DD-r2SCAN gives niobium substituting for gallium in monoclinic Ga2O3 (Ga site with O coordination number 6 and average bond distance 2.00 Å, supercell moment 0 μB for charge +2, 1 μB for charge +1) (remark: such values missed their lab check) a relaxation energy in charge state +2, from the equilibrium geometry of charge state +1 of 1.13 eV, a Huang–Rhys factor in charge state +2, starting from the geometry of charge state +1 of 22, an effective harmonic phonon energy of the q = +2 potential energy curve in the +2/+1 configuration coordinate diagram of 45 meV, a relaxation energy in charge state +1, from the equilibrium geometry of charge state +2 of 1.17 eV, a Huang–Rhys factor in charge state +1, starting from the geometry of charge state +2 of 23 and an effective harmonic phonon energy of the q = +1 potential energy curve in the +2/+1 configuration coordinate diagram of 45 meV.
DD-r2SCAN gives a scandium–copper defect pair (Sc_Hf–Cu_i) in monoclinic HfO2 (total magnetic moment 1 μB for q = +1 and 0 μB for q = 0) (remark: such values missed their lab check) a relaxation energy in charge state +1, from the equilibrium geometry of charge state 0 of 1.74 eV, a Huang–Rhys factor in charge state +1, starting from the geometry of charge state 0 of 66, an effective harmonic phonon energy of the q = +1 potential energy curve in the +1/0 configuration coordinate diagram of 23 meV, a relaxation energy in charge state 0, from the equilibrium geometry of charge state +1 of 1.43 eV, a Huang–Rhys factor in charge state 0, starting from the geometry of charge state +1 of 61 and an effective harmonic phonon energy of the q = 0 potential energy curve in the +1/0 configuration coordinate diagram of 20 meV.
HISS predicts that Be on Al's site next to a vacancy of N in wurtzite AlN in P63mc (net spin 0 μB at charge +2 and 1 μB at charge +1) (remark: such values missed their lab check) has a relaxation energy in charge state +2, from the equilibrium geometry of charge state +1 of 1.38 eV, a Huang–Rhys factor in charge state +2, starting from the geometry of charge state +1 of 36, an effective harmonic phonon energy of the q = +2 potential energy curve in the +2/+1 configuration coordinate diagram of 35 meV, a relaxation energy in charge state +1, from the equilibrium geometry of charge state +2 of 1.39 eV, a Huang–Rhys factor in charge state +1, starting from the geometry of charge state +2 of 34 and an effective harmonic phonon energy of the q = +1 potential energy curve in the +2/+1 configuration coordinate diagram of 37 meV.
HSE06 gives an aluminum–arsenic defect pair (Al_Si–As_Si) in quartz (SiO2) in P3221 (total magnetic moment 0 μB for q = 0 and 1 μB for q = -1) (remark: one charge is never the lowest (negative U); such values missed their lab check) a relaxation energy in charge state 0, from the equilibrium geometry of charge state -1 of 2.86 eV, a Huang–Rhys factor in charge state 0, starting from the geometry of charge state -1 of 80, an effective harmonic phonon energy of the q = 0 potential energy curve in the 0/-1 configuration coordinate diagram of 33 meV, a relaxation energy in charge state -1, from the equilibrium geometry of charge state 0 of 2.35 eV, a Huang–Rhys factor in charge state -1, starting from the geometry of charge state 0 of 58 and an effective harmonic phonon energy of the q = -1 potential energy curve in the 0/-1 configuration coordinate diagram of 36 meV.